Q: What does r2SCAN-D4/SMD//B3LYP-D4 give for aqueous H2O2 oxidation of Si–H in Si(OSiH3)(SiH3)2-H with NH3 present, a native-oxide-on-silicon cluster model (1 mol dm⁻³ preassociated etchant, 3 further water molecules treated explicitly, oxidation in more than one elementary step) (remark: this method missed its lab check)?
A: The G_rel of the reactant complex (RC) at 25 °C, with the infinitely separated reactants set to zero is 29.2 kJ/mol, the relative Gibbs energy of TS1 (Si-O bond forming and H transfer, 25 °C, separated reactants taken as zero) is 27.8 kJ/mol, the free energy ΔG of the reaction intermediate referenced to infinitely separated reactants (adduct, 25 °C) is 23.0 kJ/mol, the second transition-state free energy at 25 °C for oxygen–hydrogen bond formation with hydrogen transfer and cleavage of the Si–H and O–O bonds, referenced to infinitely separated reactants is 32.1 kJ/mol and the free energy of the product complex with respect to the isolated reactants at 25 °C is -420.7 kJ/mol.

Q: What does PBEsol ΔSCF on r2SCAN+rVV10 geometries give for a C atom (in C2H5; bonded to 3 H and C) of reacted GaEt3 (split into C4H10Ga (on O) and C2H5CuO (with CuO from the slab, with no bond to the surface)) on clean Cu2O(111) (areal coverage of 0.81 per square nanometer) (remark: its lab check passed, but had no case like this; another termination may be more stable; the surface is metastable, as it has a lower form; includes a rearrangement of the slab; other products may be lower)?
A: The binding energy E_b of the carbon 1s level with respect to the vacuum level of the surface without adsorbates (calibrated to one measured line) is 289.56 eV.

Task: estimate the r2SCAN meta-GGA result for Pt on Ti's site in amorphous TiSi (mean over sites) (remark: not checked against measurements; a learned potential made the glass; sites were chosen for an easy hop of the host's atom).
Answer: E_m into a neighbouring V_Ti 0.64 eV

Task: estimate the r2SCAN meta-GGA result for an O atom (bonded to 2 In and 2 Zn; to 2 In and 1 Zn without the defect; 1.81 Å from the defect) at an O vacancy (charge +2; the missing O was bonded to 2 In and 2 Zn; nearest metals Zn at 1.8 Å, In at 2.3 Å, In at 2.3 Å, Zn at 2.8 Å and Ga at 3.3 Å) in amorphous oxide with a metal composition of In:Ga:Zn = 1:1:2 (remark: such values missed their lab check; a learned potential made the glass; the sign means little, as η is near 1).
Answer: C_Q(¹⁷O) 2.53 MHz and electric field gradient asymmetry parameter 0.91

Task: estimate the HSE06 ΔSCF result for an O atom (bonded to 2 Si at 1.63 to 1.65 Å with an angle of 124°; 3.1 Å from the defect's centre; 0.3 Å into the amorphous SiO2 from the interface) at interstitial H (charge -1; 1.2 Å into the amorphous SiO2 from the interface) in a stack of SiO2 on a 4H-SiC(1-100) substrate (remark: atoms' shifts narrowly missed their lab check; one small model of the interface; its carriers may lie in a trap of the stack's own; atoms move off their sites; the H stays a proton, with its electrons on the stack's own atoms).
Answer: O 1s chemical shift relative to the same atom in the absence of the defect -0.35 eV

Q: What does optB88-vdW//rev-vdW-DF2 give for the reaction Ru(tmm)(CO)3* → Ru(CO)3* + tmm* on Ru(10-15) precovered with 8.9 O per nm² (1.69 nm² cell, tmm: trimethylenemethane) (remark: the same calculation in rev-vdW-DF2 missed its lab check on clean surfaces' barriers; the layer has a lower arrangement that the search missed; the layer rearranges into a higher form than its reference, and a lower one may exist; the search may have missed a lower arrangement of the layer; the clean surface's value is doubtful)?
A: The transition-state destabilisation relative to the clean surface, both energies referenced to the gas (positive = less stable) is 2.57 eV.

Q: What does HSE06 ΔSCF on r2SCAN+rVV10 geometries give for a Ti atom (in Cl3Ti; bonded to 3 Cl, and to O of the surface) of the adsorbed product of the step O-H* + TiCl4 → O-TiCl3* + HCl on (2×1)-reconstructed Ge(100) surface with one Ge–OH and one Ge–H per dimer, all Ge–OH on the same side of the row (areal coverage of 0.78 per square nanometer) (remark: not checked against measurements; the product may have lower forms; less sure, as electrons probably drifted into a level that the hole pulls down; less sure for a transition metal in a compound)?
A: The shift in Ti 2p3/2 core ionisation energy relative to titanium attached to 4 Cl in TiCl4 gas is -3.05 eV.

Task: estimate the harmonic transition-state theory on RPBE//rev-vdW-DF2 result for the reaction CoCp(CO)2* → Co(cyclo[CCHCHCHCH])(CO)2* + H* on Si-terminated CoSi2(111) precovered with 5.4 CH3 per nm² (1.49 nm² cell) (remark: the surface itself rearranges; may be too fast, as any rise to the separated fragments isn't counted; the reactant is unbound in this method, so this means little).
Answer: log10 k_f(200 °C) in s⁻¹ 7.5, log10 k_f(300 °C) in s⁻¹ 8.9 and log10 k_f(400 °C) in s⁻¹ 9.8